First-principles data

1. zinc blende CdTe, chlorine–sodium defect pair (Cl_Te–Na_Cd), charge 0, C3v symmetry: RPBE at r²SCAN's lattice (remark: the cell may be too small) Cl-Na bond distance at the defect in the 64-site cell with one k-point 2.656 Å